amorphous InGaZnO4 with a low mass density of 5.53 g cm⁻³, O atom (neighbours Ga at 1.81 Å (which has 4 O), Ga at 1.88 Å (4 O), In at 2.18 Å (4 O); 3.3 Å from the defect) at an O vacancy holding one H (charge 0; as H on metal; the missing O was bonded to 2 In and 1 Zn; nearest metals In at 1.9 Å, In at 2.3 Å, Zn at 2.4 Å, In at 3.2 Å and Zn at 3.3 Å)
functional: HSE06 on r2SCAN geometries
remark: not checked against measurements; a learned potential made the glass; this form is never the stable one in HSE06
Fermi contact coupling A_iso of ¹⁷O: -59.7 MHz
¹⁷O hyperfine principal value (smallest in magnitude): -53.0 MHz
¹⁷O hyperfine tensor eigenvalue of second-largest magnitude: -53.2 MHz
oxygen-17 principal hyperfine parameter A of largest magnitude: -72.9 MHz